{"compound": "interstitial-type O defect near the boundary of non-crystalline Al2O3 on non-crystalline InGa3Zn2O8", "system": "d = 5.8 Å from interface 1 into the a-InGa3Zn2O8, bonded to 1 O (charge +2), bonded to 1 Ga, 2 In and 1 Zn (charge -2)", "method": "TASK", "remark": "one site in one model; the glass itself may hold the carrier; the defect moves or rebonds away from this site; its depth differs with its charge; the same calculation in HSE06 missed its lab check", "thermodynamic charge-state transition energy (0/-2) measured from the valence band top of amorphous InGa3Zn2O8 [eV]": 0.54}
{"compound": "interstitial-type O defect near the boundary of non-crystalline HfO2 on non-crystalline InGa3Zn2O8", "system": "a-InGa3Zn2O8, 1.1 Å from interface 1, bonding 1 Hf + 1 O (charge +2) / 1 Ga + 1 Hf + 1 In (charge -2)", "method": "HISS", "remark": "one site in one model; includes a wider rearrangement of the stack; not converged with the cell's size; the same calculation in HSE06 missed its lab check", "thermodynamic charge-state transition energy (0/-2) measured from the valence band top of amorphous InGa3Zn2O8 [eV]": 2.25}